{"compound": "amorphous InGaZnO₄ with a low mass density of 5.24 g cm⁻³", "system": "H atom (neighbours Zn at 1.74 Å (which has 4 O); nearest O at 2.22 and 2.39 Å) with the most spin in its sphere at interstitial H (charge 0; as H on metal; nearest metals Zn at 1.7 Å, Zn at 2.3 Å, Zn at 2.9 Å, Ga at 3.1 Å and In at 3.4 Å)", "method": "LAK on r2SCAN geometries", "remark": "a learned potential made the glass; this form is never the stable one in HSE06", "one-third of the trace of the ¹H hyperfine tensor [MHz]": 1043, "principal hyperfine parameter Aii of ¹H (smallest in magnitude) [MHz]": 1041, "principal ¹H hyperfine coupling constant of intermediate magnitude [MHz]": 1044, "¹H hyperfine coupling tensor principal component (largest in magnitude) [MHz]": 1045}